Compound; Space group; System; Method; Remark; Frequency of resonant phonon scattering [THz]
3C-carborundum; F-43m, cubic; zinc incorporated on the silicon sublattice (Zn_Si), charge-neutral, N↑ − N↓ = 2; HSE06 (partly with r2SCAN force constants) + T-matrix; "not checked against measurements; leaves out scattering by the defect's spin or reorientation; rough, as its spin state depends on the k-points"; 4.0